First-principles data

Within r2SCAN+rVV10, Fm-3m calcium sulfide (100) grown on R-3m barium orthovanadate (01-12) is found to have a W_sep of 0.656 J/m², a minimum atom–atom distance between film and substrate of 2.38 angstrom and an interfacial dipole energy of 1.03 eV.

F-43m zinc telluride (110) grown on Ia-3d gadolinium gallium garnet (110) was studied in r2SCAN+rVV10, where its W_sep equals 0.881 J/m², its minimum atom–atom distance between film and substrate equals 1.91 angstrom and its interfacial dipole energy equals 1.52 eV.

osmium (0001) bonded to zirconium silicate (101) was studied in r2SCAN+rVV10, where its interfacial separation equals 2.28 angstrom.

Within r2SCAN+rVV10 with HSE06 band edges, the vanadium disulfide/ML zirconium triselenide contact (remark: this method failed a lab check: a barrier's change between two contacts, against spectra) is found to have a barrier height Φ_Bn of 0.964 eV and a barrier height Φ_Bp of 0.260 eV.

monolayer ZrSe3 on HfTe2 was studied in r2SCAN+rVV10 with HSE06 band edges (remark: this method failed a lab check: a barrier's change between two contacts, against spectra), where its barrier height Φ_Bn equals 0.386 eV and its barrier height Φ_Bp equals 0.838 eV.

Fm-3m cesium hydride (100) grown on Pm-3m barium stannate (110), fit 2 was studied in r2SCAN+rVV10, where its W_sep equals 0.841 J/m², its minimum atom–atom distance between film and substrate equals 1.83 angstrom and its interfacial dipole energy equals -1.72 eV.

Within r2SCAN+rVV10, Fm-3m aluminum (100) grown on Pa-3 magnesium ditelluride (100) is found to have a minimum atom–atom distance between film and substrate of 2.57 angstrom and an interfacial dipole energy of -0.812 eV.

Within r2SCAN+rVV10 with HSE06 band edges, the P6_3/mmc Ti2AlC (0001)/F-43m boron nitride (100) interface, fit 2 (remark: this method failed a lab check: a barrier's change between two metals on one substrate) is found to have a barrier height Φ_Bn of 2.47 eV and a barrier height Φ_Bp of 3.32 eV.

Cccm SrGa2Te4 (010) grown on F-43m zinc telluride (110) was studied in r2SCAN+rVV10, where its W_sep equals 0.317 J/m², its minimum atom–atom distance between film and substrate equals 2.80 angstrom and its interfacial dipole energy equals -1.19 eV.

Fm-3m rubidium chloride (100) grown on P31c silicon nitride (10-10) was studied in r2SCAN+rVV10, where its W_sep equals 1.10 J/m², its minimum atom–atom distance between film and substrate equals 2.10 angstrom and its interfacial dipole energy equals -1.18 eV.

Within r2SCAN+rVV10 with HSE06 band edges, the P6_3/mcm Zr5Ge3 (10-10)/F-43m gallium nitride (110) interface (remark: this method failed a lab check: a barrier's change between two metals on one substrate) is found to have a barrier height Φ_Bn of 0.752 eV and a barrier height Φ_Bp of 2.25 eV.

Within r2SCAN+rVV10, Pt5Sc4Sr (#166) is found to have a crystallographic density D_x of 10.46 g/cm^3, a formation energy with respect to competing phases of 22 meV atom⁻¹, a cohesion energy of 6.13 eV/atom and a density of states at the Fermi energy of 0.43 per eV per atom.

P6_3mc beryllium oxide (10-10) grown on R-3m potassium lutetium sulfide (10-14) was studied in r2SCAN+rVV10, where its W_sep equals 1.22 J/m², its minimum atom–atom distance between film and substrate equals 2.23 angstrom and its interfacial dipole energy equals 0.849 eV.

HfGe2 on Ge(111) was studied in DFT (r2SCAN), where its interfacial energy equals 1.02 J/m².

Within DFT (r2SCAN), the Ni(Mo) alloy at 600 K is found to have a free energy of grain boundary segregation of -0.243 eV, a segregation energy at the most favorable site of -0.337 eV and a solute misfit volume of 5.11 Å^3.

a Pnma SrCaSi (001)/Pna2_1 zinc silicon nitride (010) junction, fit 3 was studied in r2SCAN+rVV10 with HSE06 band edges, where its valence band lineup (film measured from the substrate) equals 2.60 eV and its conduction band lineup (film measured from the substrate) equals -1.44 eV.

Within r2SCAN+rVV10, Pnma Cr3C(010) on Fm-3m Be2C(111) is found to have a minimum atom–atom distance between film and substrate of 2.15 angstrom and an interfacial dipole energy of 1.74 eV.

a P-31m InSiTe3 (0001)/P-3m1 titanium disulfide (0001) junction, fit 2 was studied in r2SCAN+rVV10 with HSE06 band edges, where its valence band lineup (film measured from the substrate) equals 0.221 eV and its conduction band lineup (film measured from the substrate) equals 0.480 eV.

titanium in contact with a-HfO2 was studied in DFT (r2SCAN) (remark: a learned potential made the glass), where its electrode work function (WF) after interface cleavage equals 3.60 eV and its work per unit area to separate the interface without relaxation equals 4.19 J/m².

a P3_121 germanium dioxide (10-11)/I4_1/a hafnium germanate (001) junction was studied in r2SCAN+rVV10 with HSE06 band edges, where its valence band lineup (film measured from the substrate) equals 0.0749 eV and its conduction band lineup (film measured from the substrate) equals -0.736 eV.

Within r2SCAN+rVV10, P6_3/mmc vanadium phosphide (10-10) grown on Fm-3m copper (111), fit 2 is found to have a W_sep of 2.65 J/m², a minimum atom–atom distance between film and substrate of 2.19 angstrom and a work function difference (film minus the substrate) of -0.0860 eV.

Fm-3m holmium monotelluride (100) grown on Fm-3m calcium sulfide (100) was studied in r2SCAN+rVV10, where its minimum atom–atom distance between film and substrate equals 2.90 angstrom and its interfacial dipole energy equals 0.542 eV.

Within r2SCAN+rVV10, Fm-3m zirconium carbide (100) grown on Cmce gallium (111) is found to have a W_sep of 1.89 J/m², a minimum atom–atom distance between film and substrate of 2.03 angstrom and a work function difference (film minus the substrate) of -0.269 eV.

the C2/m Nb6C5 (11-1)/F-43m LiAlGe (110) interface was studied in r2SCAN+rVV10 with HSE06 band edges (remark: this method failed a lab check: a barrier's change between two metals on one substrate), where its barrier height Φ_Bn equals 0.312 eV and its barrier height Φ_Bp equals 0.0131 eV.